Simulation summary

## ZrSiO4 (P2)
GGA-PBE results
remark: doubtful
hole effective mass m_h* harmonically averaged over directions: 2.905 mₑ

## Cs3CdPb2F9 (P-3m1, #164)
PW91 results
hole effective mass m_h* harmonically averaged over directions: 1.169 mₑ
alloy formation enthalpy from the Pm-3m parent compounds CsPbF3 and CsCdF3: -1.670 meV atom⁻¹

## Mg2CdZn3O6 (P31m, #157)
r²SCAN+D3(BJ)-ATM results
remark: doubtful
hole effective mass m_h* harmonically averaged over directions: 0.773 mₑ

## In2ScGaAl4O12 (P1, #1)
GGA-PBEsol results
remark: doubtful
hole effective mass m_h* harmonically averaged over directions: 4.269 mₑ

## ordered Ba0.5Sr0.5Zr0.5Ti0.5O3 (Pmm2, #25)
LDA+U results
hole effective mass m_h* harmonically averaged over directions: 1.311 mₑ

## Ca4BiSbO (Cmcm, #63)
GGA-PBE results
hole effective mass m_h* harmonically averaged over directions: 0.217 mₑ
alloy formation enthalpy from the I4/mmm parent compounds Ca4Sb2O and Ca4Bi2O: 0.968 meV atom⁻¹

## HfSnSiGeO8 (Cm)
GGA-PBEsol results
remark: doubtful
hole effective mass m_h* harmonically averaged over directions: 6.829 mₑ

## rhombohedral Bi2Se3 (R-3m, #166), freestanding sheet, N = 3 layers
GGA-PBE results
remark: doubtful
hole effective mass m_h* harmonically averaged over directions: 1.964 mₑ

## Al6GaBP8 (F-43m, #216)
GGA-PBEsol results
hole effective mass m_h* harmonically averaged over directions: 0.329 mₑ
shear modulus (VRH average): 51.77 GPa
E_VRH: 130.7 GPa
highest Γ-point phonon frequency of the simulation cell: 529.6 cm⁻¹
alloy formation enthalpy from the P-43m parent compounds Al3GaP4 and Al3BP4: 21.94 meV atom⁻¹
Poisson's ratio from the Hill-averaged bulk and shear moduli: 0.262

## AlCl3 (C2/m, #12), freestanding sheet, N = 2 layers
vdW-DF-cx results
hole effective mass m_h* harmonically averaged over directions: 1.918 mₑ

## Bi3SbSe3Te3 (Pm, #6)
DFT-LDA results
remark: doubtful: the gap is so narrow that the bands may be inverted
hole effective mass m_h* harmonically averaged over directions: 0.100 mₑ

## ordered Al0.5In0.5P0.5As0.5 (I212121, #24)
GGA-PBEsol results
hole effective mass m_h* harmonically averaged over directions: 0.288 mₑ
alloy formation enthalpy from the P-4m2 parent compounds In2PAs and Al2PAs: -0.395 meV atom⁻¹